{"formula": "CSiTaV", "sg": "P-3m1", "case": "neutral native tantalum interstitial, 32-atom supercell", "xc": "r²SCAN", "displacement d_max of the most displaced host atom [Å]": 1.881}
{"formula": "TiNbW2N4", "sg": "Amm2", "case": "neutral N interstitial, 24-atom cell", "xc": "r²SCAN", "displacement d_max of the most displaced host atom [Å]": 0.543}
{"formula": "Mg5Ta3N8", "sg": "R-3m", "case": "neutral O interstitial, 32-atom cell", "xc": "r²SCAN", "displacement d_max of the most displaced host atom [Å]": 0.382}
{"formula": "Au3Pd4Ti", "sg": "I4/mmm", "case": "neutral hydrogen interstitial, 32-atom supercell", "xc": "r²SCAN", "displacement d_max of the most displaced host atom [Å]": 0.105}
{"formula": "CaF6InV", "sg": "P312", "case": "neutral lithium interstitial, 27-atom supercell", "xc": "GGA-PBEsol", "displacement d_max of the most displaced host atom [Å]": 0.295}
{"formula": "BaCa3Pd", "sg": "Pm-3m", "case": "neutral boron interstitial, 40-atom supercell", "xc": "r²SCAN", "displacement d_max of the most displaced host atom [Å]": 0.228}
{"formula": "F7FrTl2", "sg": "Cmmm", "case": "neutral hydrogen interstitial, 30-atom supercell", "xc": "r²SCAN", "displacement d_max of the most displaced host atom [Å]": 0.330}
{"formula": "CuF6LiSr", "sg": "P312", "case": "neutral helium interstitial, 27-atom supercell", "xc": "HSE", "displacement d_max of the most displaced host atom [Å]": 0.040}
{"formula": "Sc5Sn3", "sg": "P63/mcm", "case": "neutral hydrogen interstitial, 32-atom supercell", "xc": "r²SCAN", "displacement d_max of the most displaced host atom [Å]": 0.021}
{"formula": "ordered Ga0.375Al0.625P", "sg": "Amm2", "case": "neutral native phosphorus interstitial, 32-atom supercell", "xc": "r²SCAN", "displacement d_max of the most displaced host atom [Å]": 1.104}
{"formula": "Cu6MoO8", "sg": "Pm-3", "case": "neutral helium interstitial, 30-atom supercell", "xc": "r²SCAN", "displacement d_max of the most displaced host atom [Å]": 0.012}
{"formula": "γ-lead tetragermanate", "case": "neutral hydrogen interstitial, 28-atom supercell", "xc": "r²SCAN", "displacement d_max of the most displaced host atom [Å]": 0.299}
{"formula": "BaCdOSe", "sg": "P63mc", "case": "neutral oxygen-site vacancy, 32-atom supercell", "xc": "HSE", "displacement d_max of the most displaced host atom [Å]": 0.474}
{"formula": "As2CuY", "sg": "C2/m", "case": "neutral native copper interstitial, 32-atom supercell", "xc": "r²SCAN", "displacement d_max of the most displaced host atom [Å]": 0.173}
{"formula": "As2In4PSb", "sg": "P1", "case": "neutral copper interstitial, 32-atom supercell", "xc": "r²SCAN", "displacement d_max of the most displaced host atom [Å]": 0.144}
{"formula": "Au3Bi2KRb2", "sg": "R-3m", "case": "neutral native gold interstitial, 32-atom supercell", "xc": "r²SCAN", "displacement d_max of the most displaced host atom [Å]": 0.581}
{"formula": "F6ThTl2", "sg": "P-62m", "case": "neutral native thallium interstitial, 27-atom supercell", "xc": "r²SCAN", "displacement d_max of the most displaced host atom [Å]": 1.013}
{"formula": "AgAu3La2Si4", "sg": "P-4m2", "case": "neutral oxygen interstitial, 30-atom supercell", "xc": "r²SCAN", "displacement d_max of the most displaced host atom [Å]": 0.509}
{"formula": "hexagonal lanthanum orthophosphate", "case": "neutral native phosphorus interstitial, 36-atom supercell", "xc": "HSE", "displacement d_max of the most displaced host atom [Å]": 2.583}
{"formula": "La3O7Sb", "sg": "Cmcm", "case": "neutral hydrogen interstitial, 44-atom supercell", "xc": "HSE", "displacement d_max of the most displaced host atom [Å]": 0.407}
{"formula": "Pt3RuY4", "sg": "P4/mmm", "case": "neutral platinum-site vacancy (site 2 of 2), 32-atom supercell", "xc": "r²SCAN", "remark": "doubtful: the cell, or its vacuum, may be too small for this result", "displacement d_max of the most displaced host atom [Å]": 0.162}
{"formula": "BiK2S4Y", "sg": "P2/m", "case": "neutral native yttrium interstitial, 32-atom supercell", "xc": "r²SCAN", "displacement d_max of the most displaced host atom [Å]": 3.473}
{"formula": "Ba2Se4Ti", "sg": "P21/m", "case": "neutral oxygen interstitial, 28-atom supercell", "xc": "r²SCAN", "displacement d_max of the most displaced host atom [Å]": 0.866}
{"formula": "K3NbSe2Te2", "sg": "Fmm2", "case": "neutral niobium-site vacancy, 32-atom supercell", "xc": "r²SCAN", "displacement d_max of the most displaced host atom [Å]": 3.084}
{"formula": "Cr3GaHfSe8", "sg": "R3m", "case": "neutral fluorine interstitial, 26-atom supercell", "xc": "r²SCAN", "displacement d_max of the most displaced host atom [Å]": 0.896}
{"formula": "ordered Sn0.1875Si0.8125", "sg": "Cm", "case": "neutral lithium interstitial, 32-atom supercell", "xc": "r²SCAN", "displacement d_max of the most displaced host atom [Å]": 0.115}
{"formula": "F7FrY2", "sg": "Cmmm", "case": "neutral native yttrium interstitial, 30-atom supercell", "xc": "HSE", "displacement d_max of the most displaced host atom [Å]": 0.544}
{"formula": "BiPd12Y3", "sg": "P4/mmm", "case": "neutral native yttrium interstitial, 32-atom supercell", "xc": "r²SCAN", "displacement d_max of the most displaced host atom [Å]": 1.292}
{"formula": "ordered GaTe0.375Se0.625", "sg": "Pm", "case": "neutral native tellurium interstitial, 32-atom supercell", "xc": "r2SCAN+D3(BJ)", "displacement d_max of the most displaced host atom [Å]": 0.794}
{"formula": "ordered Sn0.25Ge0.75Te", "sg": "Pm", "case": "neutral hydrogen interstitial, 32-atom supercell", "xc": "r2SCAN+rVV10", "displacement d_max of the most displaced host atom [Å]": 0.668}
{"formula": "Mo8Ta3W", "sg": "P1", "case": "neutral tantalum-site vacancy (site 1 of 3), 24-atom supercell", "xc": "r²SCAN", "displacement d_max of the most displaced host atom [Å]": 0.097}
{"formula": "CdCl6CsTl", "sg": "P312", "case": "neutral krypton interstitial, 27-atom supercell", "xc": "HSE", "displacement d_max of the most displaced host atom [Å]": 0.218}